First-principles data

Task: estimate the r²SCAN result for Cd3Hg2STe4 (R3m).
Answer: volume 33.3 Å³/atom

Task: estimate the PBEsol result for In2Ga2AlP4Sb (Pm).
Answer: volume 23.8 Å³/atom

Q: What does WC give for rhombohedral ScPO3 (R3m)?
A: The volume is 14.1 Å³/atom.

Q: What does PBEsol give for tetragonal NiFe3Mn (I4mm)?
A: The volume is 10.8 Å³/atom.

Q: What does PBEsol give for orthorhombic PbSnMn (Ima2)?
A: The volume is 20.4 Å³/atom.

Q: What does PET-MAD-S 1.6 (machine-learned potential) give for LaY5P6 (C2/m)?
A: The volume is 23.8 Å³/atom.

Task: estimate the PBEsol result for CrB-type YGe (Cmcm).
Answer: volume 22.0 Å³/atom

Q: What does r²SCAN give for Ti3Si2Ge4 (C2)?
A: The volume is 15.2 Å³/atom.

Q: What does PBEsol give for Mg2AgAuO4 (Cmmm)?
A: The volume is 11.8 Å³/atom.

Task: estimate the r²SCAN result for monoclinic In2S2Se (C2/c).
Answer: volume 23.4 Å³/atom

Q: What does PET-OMat-S (machine-learned potential) give for SrPb4S5 (Immm)?
A: The volume is 27.3 Å³/atom.

Task: estimate the r²SCAN result for tetragonal Ag2SrS2 (I4/mmm).
Answer: volume 21.4 Å³/atom